DFT results

At the DFT (LDA) level, NiAuSn8 (C222) (+2% isotropic strain within the (001) plane) (remark: doubtful) shows an E_strain of 7.627 meV atom⁻¹.